{"compound": "abstraction reaction ZrCl4 + GeH3 → ZrCl3 + GeH3Cl in the gas phase", "method": "ωB97M-V//ωB97X-D3(BJ)", "remark": "this method missed its lab check on activation energies; the saddle lies below the separated products", "enthalpy of the doublet transition state relative to the separated reactants at 298 K [kJ mol⁻¹]": 42.6}
{"compound": "gas-phase dissociative ionization e⁻ + Fe(dmbd)(CO)3 → Fe(CO)3 + dmbd⁺ + 2 e⁻", "system": "dmbd: 2,3-dimethylbutadiene", "method": "ωB97M-V//ωB97X-D3(BJ)", "remark": "not checked against measurements; the double hybrid and the other functionals disagree", "thermodynamic threshold energy at 0 K [eV]": 10.81}
{"compound": "bare zinc-blende ZnS(110)", "system": "etch step *Zn + *SH + HCl(g) → *Zn-Cl + H2S(g) (HCl turning SH into H2S; once the site has reacted with 1 HCl), 1.22 nm² cell", "method": "r2SCAN+rVV10", "remark": "not checked against measurements; other bonds change too", "E_rxn at the best site found, isolated reactants to isolated products [eV]": -0.13}
{"compound": "interstitial hydrogen in amorphous indium silicon oxide (In:Si = 14:1)", "system": "charge -1, H bonded to an O whose In neighbours lie at 2.21 and 2.23 Å, next O at 1.92 Å from the H", "method": "r2SCAN", "remark": "a learned potential made the glass; this method's wavenumbers just missed their lab check", "ν_O-H (harmonic) [cm^-1]": 3352, "O-H bond length [Å]": 0.984, "QTAIM charge of H [e]": 0.59}